DFT results

| Crystal | Symmetry | Case | Theory | Remark | Result |
|---|---|---|---|---|---|
| hexagonal ZrB2 | P6/mmm, hexagonal | dissolved Au, rich limits set by the pure elements or spontaneous vacancies, ignoring other compounds | optB86b-vdW on r2SCAN geometries | not checked against measurements; may not be converged with the cell's size; this route is in doubt | equilibrium E_a for interstitial diffusion from the ground-state site, Zr-rich 10.30 eV; equilibrium E_a for interstitial diffusion from the ground-state site, B-rich 10.20 eV |
| tetragonal Nb4N3 | I4/mmm, tetragonal | dissolved Ti, rich limits set by the pure elements or spontaneous vacancies, ignoring other compounds | r2SCAN | not checked against measurements | equilibrium E_a for interstitial diffusion from the ground-state site, Nb-rich 8.86 eV; equilibrium E_a for interstitial diffusion from the ground-state site, N-rich 10.49 eV |
| hexagonal WC | P-6m2, hexagonal | dissolved Sb, rich limits set by the pure elements or spontaneous vacancies, ignoring other compounds | r2SCAN | not checked against measurements | equilibrium E_a for interstitial diffusion from the ground-state site, W-rich 11.10 eV; equilibrium E_a for interstitial diffusion from the ground-state site, C-rich 11.56 eV |
| cubic HfC | Fm-3m, cubic | dissolved Na, rich limits set by the pure elements or spontaneous vacancies, ignoring other compounds | r2SCAN | not checked against measurements | equilibrium E_a for interstitial diffusion from the ground-state site, Hf-rich 3.36 eV; equilibrium E_a for interstitial diffusion from the ground-state site, C-rich 4.80 eV |
| hexagonal VN | P-6m2, hexagonal | dissolved Pd, rich limits set by the pure elements or spontaneous vacancies, ignoring other compounds | optB86b-vdW on r2SCAN geometries | not checked against measurements | equilibrium E_a for interstitial diffusion from the ground-state site, V-rich 8.60 eV; equilibrium E_a for interstitial diffusion from the ground-state site, N-rich 11.34 eV |
| WN | Pm-3m | dissolved Mg, rich limits set by the pure elements or spontaneous vacancies, ignoring other compounds | PBEsol on r2SCAN geometries | not checked against measurements; this route is in doubt | equilibrium E_a for interstitial diffusion from the ground-state site, W-rich 7.74 eV; equilibrium E_a for interstitial diffusion from the ground-state site, N-rich 7.74 eV |
| cubic ZrC | Fm-3m, cubic | dissolved Cd, rich limits set by the pure elements or spontaneous vacancies, ignoring other compounds | optB86b-vdW on r2SCAN geometries | not checked against measurements | equilibrium E_a for interstitial diffusion from the ground-state site, Zr-rich 7.06 eV; equilibrium E_a for interstitial diffusion from the ground-state site, C-rich 5.93 eV |
| cubic Ta | Im-3m, cubic | dissolved Fe | PBEsol on r2SCAN geometries | the same calculation in r2SCAN missed its lab check | activation energy for interstitial diffusion at equilibrium, referenced to the most stable site 2.85 eV |
| cubic CoSi2 | Fm-3m, cubic | dissolved Nb, rich limits set by the pure elements or spontaneous vacancies, ignoring other compounds | r2SCAN | not checked against measurements | equilibrium E_a for interstitial diffusion from the ground-state site, Co-rich 2.94 eV; equilibrium E_a for interstitial diffusion from the ground-state site, Si-rich 2.69 eV |
| trigonal Nb2N | P-31m, trigonal | dissolved In, rich limits set by the pure elements or spontaneous vacancies, ignoring other compounds | r2SCAN | not checked against measurements; a lower, disordered structure isn't counted; this route is in doubt | equilibrium E_a for interstitial diffusion from the ground-state site, Nb-rich 6.40 eV; equilibrium E_a for interstitial diffusion from the ground-state site, N-rich 7.98 eV |
| orthorhombic Ni2Si | Pnma, orthorhombic | dissolved Zn, rich limits set by the pure elements or spontaneous vacancies, ignoring other compounds | optB86b-vdW on r2SCAN geometries | not checked against measurements | equilibrium E_a for interstitial diffusion from the ground-state site, Ni-rich 5.24 eV; equilibrium E_a for interstitial diffusion from the ground-state site, Si-rich 3.93 eV |
| orthorhombic TiSi2 | Fddd, orthorhombic | dissolved Cr, rich limits set by the pure elements or spontaneous vacancies, ignoring other compounds | r2SCAN | not checked against measurements; this route is in doubt | equilibrium E_a for interstitial diffusion from the ground-state site, Ti-rich 2.52 eV; equilibrium E_a for interstitial diffusion from the ground-state site, Si-rich 3.84 eV |